A P_Si-V_Hf pair in zircon-type HfO4Si was studied in PBE0 (remark: the host may rearrange around P_Si–v_Hf(+2); P_Si–v_Hf can rearrange into a lower defect; the host may rearrange around v_Hf(+1)), where its Eb ((P_Si–V_Hf)^{2+} formed from P_Si^{+} + V_Hf^{+}, positive if bound) equals 0.35 eV.